Within HSE06, Ce on Li's site in ferroelectric LiTaO3 (R3c) (with the pure elements as reservoirs) (remark: a hybrid suits this metal reservoir poorly; not checked against measurements) is found to have a formation energy with Fermi level in mid gap of -4.54 eV, a most stable charge with Fermi level in mid gap of 3 e, a formation energy with Fermi level at valence band top (charge +3) of -12.68 eV, a formation energy with Fermi level at valence band top (charge +2) of -9.80 eV and a formation energy with Fermi level at valence band top (charge +1) of -4.75 eV.

A Ru-on-C substitution in orthorhombic Si2CN4 (Aea2, #41) (with the pure elements as reservoirs) was studied in HSE06 (remark: a hybrid suits this metal reservoir poorly; not checked against measurements), where its formation energy with Fermi level in mid gap equals 4.97 eV, its most stable charge with Fermi level in mid gap equals -1 e, its formation energy with Fermi level at valence band top (charge +2) equals 3.02 eV, its formation energy with Fermi level at valence band top (charge +1) equals 3.06 eV, its formation energy with Fermi level at valence band top (charge 0) equals 5.04 eV and its formation energy with Fermi level at valence band top (charge -1) equals 7.86 eV.

A Cd-on-Mg substitution in cubic MgZn7Se8 (F-43m, #216) (an ordered alloy, with the pure elements as reservoirs) was studied in HSE06 (remark: not checked against measurements), where its formation energy with Fermi level in mid gap equals 1.40 eV, its most stable charge with Fermi level in mid gap equals 0.00 e and its formation energy with Fermi level at valence band top (charge 0) equals 1.40 eV.

Within r2SCAN+rVV10 with HSE06 band edges, a Ca-on-Mo substitution in hexagonal MoTe2 (with the pure elements as reservoirs) (remark: not checked against measurements) is found to have a formation energy with Fermi level in mid gap of 0.57 eV and a most stable charge with Fermi level in mid gap of -1 e.